Calculated properties

crystal & space group & system & method & remark & result \\
\hline
dissociative ionization of gaseous PtOF into PtO + F⁺ + 2 e⁻ by electron impact & - & - & CCSD(T)//ωB97X-D3(BJ) & not checked against measurements; a ground state's spin is unsure & reaction threshold energy from thermochemistry at 0 K 21.09 eV \\
anatase titania & No. 141 & $\mathrm{V_{O}}$–$\mathrm{H_{i}}$ center, charge +1, atom: Ti with 5 O at 1.84 to 1.98 Å and 1 H at 2.03 Å, 2.0 Å from the defect & r²SCAN ΔSCF & such values missed their lab check, which had only other elements; the H fills the vacancy & Ti 2p core-electron binding energy shift (ΔCEBE) relative to the pristine lattice -0.15 eV; initial-state contribution to the Ti 2p core-level shift relative to the perfect crystal -0.10 eV; final-state contribution to the Ti 2p core-level shift relative to the perfect crystal -0.05 eV \\
gas-phase reaction Si(CH3)3(OCH3) + Si(OH)(CH3)(OSiH3)2 → Si(CH3)(OSiH3)2(OSi(CH3)3) + CH3OH & - & second reactant: a molecular model of a silanol beside a methyl; surface modeled: a low-k organosilicate & PBE0-D3(BJ)//ωB97X-D3(BJ) & not checked against measurements & enthalpy change from reactants to products at 298 K -28.2 kJ/mol \\
isolated neutral Ni–Ru atom pair & - & lowest state found, impact parameter b = 0, vs. E$_{cm}$ & scalar-relativistic Hartree-Fock & not checked against measurements & r$_{min}$(E = 3000 eV) 0.4296 Å \\
AlN(10$\bar{1}$0) from a bare start, with 6.5 N per nm² substituted, each by 3 F & - & reaction N(surface) + 3 HF(g) → 3 F(surface) + NH3(g), A = 0.93 nm² per surface cell & r²SCAN+rVV10 & not checked against measurements; a rebuilt layer, which a real surface needn't reach & integral reaction energy at this coverage, averaged from zero coverage -5.27 eV; avg. reaction energy, initial coverage 4.3 nm⁻², final coverage as stated -4.36 eV \\
substrate-free (100) film of beta-Ga$_{2}$O$_{3}$ (C2/m) made up of 6 cationic layers & - & indexed on a 12.2 × 3.0 × 5.8 Å cell, 2×1 cell, with 1 × (O replaced by 2 Cl) on each face per 35 Å² cell & r²SCAN+rVV10 & not checked against measurements & surface energy (mean of both faces, relative to the crystal and free HCl and H2O at 0 K) 0.6 J/m^2; energy relative to the bulk β (C2/m) phase and free HCl and H2O at 0 K 114.2 meV per cation; formation energy of the Cl-substituted slab from the clean slab and HCl with loss of H$_{2}$O, per O replaced by 2 Cl (negative if favourable) -0.591 eV; abs. face-to-face vacuum-level offset 0.00 eV; ionization potential change ΔI compared with the bare slab (bulk valence band top to vacuum level, both faces averaged) 1.87 eV \\
clean Pt(111) surface & - & O atom (in O3Ru; bonded to Ru) of the adsorbed product of the step RuO4 → RuO3* + O*, adsorbate coverage of 0.94 per nm² & r²SCAN+rVV10 & the program warned about the relaxation's electronic state; the product may have lower forms & bond length d(O-Ru) 1.67 Å; height above the topmost non-hydrogen atom of the adsorbate-free surface 3.4 Å \\
reaction SiFI$_{2}$(g) + e⁻ → SiFI(g) + I⁻(g) & - & - & r²SCAN-D4//ωB97X-D3(BJ) & not checked against measurements & reaction threshold energy from thermochemistry at 0 K -1.30 eV \\
tantalum metal & No. 229 & O trapped at a vacancy, O at a site neighboring 5 Ta & r2SCAN & - & QTAIM atomic charge q(O) -1.35 e; volume of the O atom's Bader basin 10.0 Å³ \\
saddle point of the gas-phase SiCl(CH$_{3}$)$_{3}$ + HOSiH$_{2}$OSiH$_{2}$OH → Si(CH$_{3}$)$_{3}$(OSiH$_{2}$OSiH$_{2}$OH) + HCl reaction & - & singlet path; second reactant: a molecular model of a pair of neighbouring silanols; surface modeled: silica & ωB97X-D3(BJ) & - & imaginary frequency ν‡ (absolute value) 182 cm^-1; q$_{Hirshfeld}$ (first reactant fragment) -0.08 e \\
YF$_{3}$(010) slab & - & reaction Y* + 3 F* + SiH4(g) → Y vacancy + YHF2(g) + SiH3F(g) at a top Y atom (originally bonded to 8 F), A = 1.66 nm² per surface cell & ωB97M-V//r²SCAN+rVV10 & r2SCAN+rVV10 missed its lab check on which materials etch & overall reaction energy per atom removed 7.84 eV \\
amorphous InGaZnO$_{4}$ (a-InGaZnO$_{4}$) & - & O atom (bonded to 1 Ga and 3 Zn; 3.16 Å from the defect) at interstitial H (charge -1; as a hydroxyl; nearest metals Zn at 2.5 Å, Zn at 2.6 Å, In at 2.6 Å, In at 2.8 Å and Ga at 2.9 Å) & HSE06 on r²SCAN geometries & such values missed their lab check; a learned potential made the glass; metals trap two of the electrons, and in HSE06 such forms are almost never as stable as charge +1; includes a lasting rearrangement of the glass & ¹⁷O quadrupolar coupling constant C_Q -2.34 MHz \\
Ruddlesden-Popper Sr2TiO4 with 2 Al for Ti and 1 O vacancy in 4 formula units & - & lowest arrangement found, stress-free, space group Cmmm, the ideal Ruddlesden-Popper cell's axes a ≤ b & PBEsol on r²SCAN+rVV10 geometries & not checked against measurements & mean Born effective charge Z*$_{aa}$ of Sr 2.33 e; mean Born effective charge Z*$_{bb}$ of Sr 2.45 e; average Born effective charge of Sr along the c axis 2.57 e; mean Born effective charge Z*$_{aa}$ of Al 3.17 e; mean Born effective charge Z*$_{bb}$ of Al 2.09 e; average Born effective charge of Al along the c axis 3.12 e \\
the reaction CHNH* → CNH* + H* on Mo(321) & - & - & RPBE//rev-vdW-DF2 & not checked against measurements & reaction energy with each species adsorbed separately -0.39 eV \\
isolated neutral Cl–Ca atom pair & - & lowest electronic state obtained, classical binary collision, repulsive part of the potential only, energy in the centre-of-mass frame & scalar-relativistic LDA & not checked against measurements & diffusion cross-section Q⁽¹⁾ at E = 100 eV 3.43 Å²; diffusion cross-section Q⁽¹⁾ at E = 300 eV 1.98 Å²; diffusion cross-section Q⁽¹⁾ at E = 1000 eV 0.894 Å²; diffusion cross-section Q⁽¹⁾ at E = 3000 eV 0.389 Å² \\
Y-doped wurtzite Ga$_{0.75}$Sc$_{0.25}$N with Y on 8.33% of cation sites & - & cell and ions relaxed to zero stress, single Ga$_{32}$Sc$_{12}$Y$_{4}$N$_{48}$ SQS cell & PBEsol & not checked against measurements & longitudinal acoustic velocity along c (open circuit) 6.74 km/s \\
gaseous OsOCl3⁺ & - & triplet, cation of: trichlorooxoosmium & PBE0-D3(BJ)//ωB97X-D3(BJ) & the singlet is spin-contaminated, so the true gap is probably about twice this & singlet–triplet electronic energy gap (E$_{S}$ − E$_{T}$) 0.20 eV \\
a-Si$_{3}$N$_{4}$ surface at coverages of 4.3 nm⁻² for NH$_{2}$ and 4.3 nm⁻² for NH & - & etch step (*N)3SiF + HF(g) + NH3(g) → (*N)2SiF2 + *NH + NH3(g) (HF breaking the Si-N back bond, with NH3 as the proton's relay), Si center, neighbors before reaction F (1.60 Å), N (1.73 Å), N (1.76 Å) and N (1.78 Å), scission of the 1.73 Å bond, 1.16 nm² cell & r²SCAN+rVV10 & not checked against measurements; a better way to the gas may need less; its edge-sharing tetrahedra may be unusually reactive; one patch of a glass that a learned potential made; one site of one small amorphous model; other bonds change too; the surface is metastable, as it has a lower form & E$_{des}$ of the gaseous product 0.47 eV \\
amorphous Al2O3 with 7.2 F per nm² & - & N atom (bonded to 2 C and Si, and to Al of the surface) of intact adsorbed SiH(NMe2)3, coverage 0.90 per nm² & HSE06 ΔSCF on r²SCAN+rVV10 geometries & its lab check passed, but had no case like this; one small patch, and a learned potential made the glass; the surface is metastable, as it has a lower form & N 1s core-level binding energy (CLBE, from the surface's pre-adsorption vacuum level, aligned to one measured peak) 406.10 eV \\
zirconium disilicide & No. 63 & H trapped at a vacancy of Zr, H coordinated by 1 Si and 1 Zr & r²SCAN+rVV10 on rescaled r²SCAN geometries & not checked against measurements; it has a very soft mode at the vacancy, so its vibrations are rough & trapping energy of interstitial hydrogen at the vacancy (positive if trapping is favourable, including r2SCAN zero-point energy) 0.50 eV \\
gas-phase electron-impact dissociative ionization AlF(NH$_{2}$)$_{2}$ + e⁻ → NH$_{2}$⁺ + AlF(NH$_{2}$) + 2e⁻ & - & - & r²SCAN-D4//ωB97X-D3(BJ) & not checked against measurements & reaction threshold energy from thermochemistry at 0 K 15.42 eV \\
dissociative attachment process e + BF$_{2}$I → F + BFI⁻ in the gas phase & - & - & ωB97M-V//ωB97X-D3(BJ) & not checked against measurements & reaction threshold energy from thermochemistry at 0 K 5.05 eV \\
the gas-phase reaction MoCp(CO)2(NO) → Mo(CO)2(NO) + Cp & - & - & PBE0-D3(BJ) & not checked against measurements & bond dissociation energy at 298 K (as an enthalpy) 484.1 kJ/mol; molar reaction entropy Δ_rS_m at 298 K and 1 bar 214 J/(mol K) \\
monoclinic (P21/c) HfO2 with Nd on 18.8% of the cation sites and compensating vacancies on 4.69% of the O sites & - & stress-free, one quasi-random Hf26Nd6O61 cell & HSE06 on r²SCAN+rVV10 geometries & not checked against measurements; the polar phase is strongly distorted & energy relative to the polar orthorhombic Pca2_1 phase -13.1 meV per formula unit \\
Li$_{2}$RhGa & No. 216 & - & HSE06 & not checked against measurements & spin-summed Fermi surface area 32.3 Å⁻²; average carrier speed at the Fermi level 9.96 ×10⁵ m/s; N(E$_{F}$) 0.272 states/(eV atom) \\
one Pd atom on a freestanding ML h-BN membrane with a double-vacancy (DV) defect & - & - & rev-vdW-DF2 on r²SCAN+rVV10 geometries & not checked against measurements; leaving the opening costs more & penetration barrier through the sheet from the landing site 0.80 eV \\
gas-phase reaction Si(OMe)3(OtBu) → Si(OH)(OMe)3 + Me2C=CH2 & - & - & ωB97M(2)//PBE0-D3(BJ) & not checked against measurements & enthalpy of activation at 298 K (one step) 230.3 kJ/mol \\
isolated slab with 6 metal-atom layers built from bulk ferroelectric Pca21 HfO$_{2}$ in the (100) orientation & - & polar axis along c, 2 NH$_{3}$ adsorbed on each surface per 25 Å² cell & PBEsol on r²SCAN+rVV10 geometries & not checked against measurements; it may have no barrier to the lower form; sensitive to the arrangement of H; only metastable & abs. face-to-face vacuum-level offset 0.00 eV \\
cobalt disilicide & No. 225 & free-standing 1.13 nm thick (110) film, 6 atomic planes, ordered array of 5 F adatoms per nm² on the upper surface & RPBE on rescaled r²SCAN geometries & this method missed its lab check on elements' work functions & work function Φ averaged over both faces 5.08 eV \\
the reaction CH2CHCCH2* + O* → CH2CCHCH* + OH* on Ir(111) & - & - & harmonic transition-state theory on rev-vdW-DF2 & this method missed its lab check on barriers & log10 k$_{fwd}$ (s⁻¹ per site, unit coverages) at 200 °C -0.6; log10 k$_{fwd}$ (s⁻¹ per site, unit coverages) at 300 °C 1.9; log10 k$_{fwd}$ (s⁻¹ per site, unit coverages) at 400 °C 3.6; log10(k$_{rev}$/s⁻¹) at 300 °C, per site at unit coverages 4.1 \\
hydroxylated monoclinic ZrO2(-111), with 4.5 bridging OH per nm² & - & MoCl5 adsorbed on a full inhibitor layer of butylphosphonic acid (bound by BuPO3H2 + OH* → PC4H10O3* + H2O; 4.5 per nm²), less one molecule per cell,, 1.33 nm² cell & rev-vdW-DF2//r²SCAN+rVV10 & not checked against measurements; the reference layer relaxed to a lower form & non-dissociative adsorption energy (negative if bound) -0.63 eV \\
cleavage of free GeBr$_{2}$⁺ into GeBr and Br with the charge retained on the Br fragment & - & - & ωB97M-V//ωB97X-D3(BJ) & not checked against measurements & energy change on dissociation at 0 K 5.41 eV \\